Calculated properties

compound	case	theory	remark	resonant frequency of phonon–defect scattering [THz]
4H-silicon carbide	erbium substitutional on carbon, 4H structure, erbium shifted off the quasicubic carbon site to an interstitial-like position next to the vacancy, charge state +3	PBEsol (partly with r2SCAN force constants) + T-matrix	not checked against measurements; the defect's scattering is probably a little low; a weak resonance can come from the cell's size; from a small supercell, whose images affect the defect strongly; sensitive to a small gap between the defect's levels	2.5